Crystal, Space group, Case, Method, Result
Sr2Pt4Ga3Al, P-4m2, +1% uniaxial strain along [001], MGGAC, calculated bandgap 0.00 eV
Al4Zr3C6, R-3m, -, MS2, DOS within ~0.4 eV of EF 0.156 states/eV per atom
TiNi2Ga, P4/mmm, on the lattice of TiNi2Al, r²SCAN, DOS within ~0.2 eV of EF 0.736 states/eV per atom; average Fermi velocity 3.462 10⁵ m/s
trigonal Ca₃Al₃Sn₂VO₁₄, P321, -, PBEsol+DMFT, largest screened d-shell local moment in the paramagnetic phase 0.000 μB; largest instantaneous d-shell magnetic moment 1.429 μB
C10H6S2, P-1, at 1.5 GPa, GW (G₀W₀@r²SCAN), "calculated direct gap Eg,dir 4.184 eV"
triclinic MgCdCoAs₂O₈, P1, "+1.6% equibiaxial strain in (001), other strain components zero", HSE, maximum local spin moment 2.740 μB
monoclinic Ag₄AlGa₃Te₈, C2, -, r²SCAN, me* 0.09 m₀
zincblende IrN, -, -, r²SCAN, DOS within ~0.2 eV of EF 0.605 states/eV per atom; average Fermi velocity 5.769 10⁵ m/s